DFT results

* WNbMo6 (space group Amm2): PET-OMAD-S (machine-learned potential) minimum optical phonon frequency ω_min at the Γ point (imaginary modes negative) 143.5 cm-1
* Mg4Bi2AsPO12 (space group Amm2), at 1.5 GPa: DFT-PBEsol minimum optical phonon frequency ω_min at the Γ point (imaginary modes negative) -53.57 cm-1, ε∞ (isotropic average) 3.669, long-wavelength index of refraction (isotropic average) 1.916
* F (space group R-3m), at 4 GPa: vdW-DF-cx minimum optical phonon frequency ω_min at the Γ point (imaginary modes negative) 65.34 cm-1
* LaNiBi (space group F-43m), +3.6% shear strain between [001] and [110]: HISS+SOC minimum optical phonon frequency ω_min at the Γ point (imaginary modes negative) 101.9 cm-1
* ilmenite-type MgGeO3 (space group R-3), +3% biaxial strain in the (10-10) plane, other dimensions held: DFT-HSE06 minimum optical phonon frequency ω_min at the Γ point (imaginary modes negative) 184.6 cm-1
* BaTiV2O8 (space group C2/m): SevenNet-l3i5+D3(BJ) (machine-learned potential) minimum optical phonon frequency ω_min at the Γ point (imaginary modes negative) 18.64 cm-1
* Sr2RuGa (space group R3m), under biaxial strain of -1.5% in the (0001) plane: PET-MAD-S 1.6 (machine-learned potential) minimum optical phonon frequency ω_min at the Γ point (imaginary modes negative) 72.93 cm-1
* LiSrZnF6 (space group P312), -0.75% biaxial strain in the (0001) plane: DFT-PBEsol minimum optical phonon frequency ω_min at the Γ point (imaginary modes negative) 82.35 cm-1
* HfW2O8 (space group P-3m1): r2SCAN+D3(BJ) minimum optical phonon frequency ω_min at the Γ point (imaginary modes negative) 29.46 cm-1
* TaAs (space group I41md), +1.5% shear strain between [001] and [110]: DFT (LDA) minimum optical phonon frequency ω_min at the Γ point (imaginary modes negative) 126.7 cm-1
* BiNO2F6 (space group Cmmm), at 1.5 GPa: PBEsol+D3(BJ) minimum optical phonon frequency ω_min at the Γ point (imaginary modes negative) -70.27 cm-1
* Ga2AlAs3 (space group P3m1), under biaxial strain of +3.6% in the (0001) plane: DFT-r2SCAN minimum optical phonon frequency ω_min at the Γ point (imaginary modes negative) 40.77 cm-1
* Zr6Al2GaC3 (space group C2/m), -3% biaxial strain in the (001) plane: DFT-PBEsol minimum optical phonon frequency ω_min at the Γ point (imaginary modes negative) 98.96 cm-1
* BaSr3O4 (space group Pm-3m), at 2 GPa: DFT-r2SCAN minimum optical phonon frequency ω_min at the Γ point (imaginary modes negative) 83.52 cm-1, directionally averaged lattice thermal conductivity κL at 300 K 5.751 W/m-K, mean κ_lat of the monoisotopic crystal at T = 300 K 5.763 W/m-K
* Ca2MgN6C6O6 (space group R-3): DFT-r2SCAN minimum optical phonon frequency ω_min at the Γ point (imaginary modes negative) 122.2 cm-1
* hcp Ti, under biaxial strain of -1.2% in the (10-10) plane: vdW-DF minimum optical phonon frequency ω_min at the Γ point (imaginary modes negative) 134.2 cm-1